| formula | symmetry | functional | result |
|---|---|---|---|
| Y$_3$SiTe$_2$ | C2/m, No. 12 | r2SCAN meta-GGA | theoretical energy band gap 0.00 eV |
| TaRbTeO$_6$ | Imma, No. 74 | r2SCAN meta-GGA | enthalpy of formation -2.15 eV per atom |